Simulation summary

formula; symmetry; method; result
intermetallic SrAu2Zn; R-3m; optPBE-vdW; "density of states within about 0.2 eV of the Fermi level 0.375 states/eV per atom; mean Fermi velocity 8.276 10⁵ m/s; shear modulus (Hill average) 21.09 GPa; Young's modulus (Hill average) 55.95 GPa; elastic constant C11 95.58 GPa; elastic constant C12 49.16 GPa"
In4NP2As; Cm; GFN1-xTB (tight binding); elastic Debye temperature 234.3 K
calcium nickel silicide CaNi2Si; R-3m; PET-OMat-S (machine-learned potential); "shear modulus (Hill average) 36.13 GPa; Young's modulus (Hill average) 94.07 GPa; elastic constant C11 198.7 GPa; elastic constant C12 79.20 GPa; elastic constant C13 31.40 GPa; elastic constant C33 96.04 GPa"
strontium lead selenide Sr2PbSe3; P-3m1; PET-OMat-S (machine-learned potential); energy of formation -1.56 eV/atom